Simulation summary

Al3NPAs [Imm2] was studied in PET-OMAD-S (machine-learned potential), where its arithmetic mean of the Voigt and Reuss shear moduli equals 46.86 GPa, its modulus of elasticity (Hill average) equals 121.6 GPa, its Poisson's ratio from the Hill-averaged bulk and shear moduli equals 0.297, its empirically estimated Vickers hardness equals 7.076 GPa, its longitudinal sound speed in the polycrystalline material equals 7.066 km/s and its shear sound speed (polycrystalline) equals 3.796 km/s. BeZn3Se2STe [Cm] was studied in PBEsol, where its lowest optical-branch frequency at the BZ center (negative for an imaginary mode) equals 67.93 1/cm, its mean electronic dielectric constant ε∞ equals 7.253 and its static refractive index n(0) averaged over directions equals 2.693.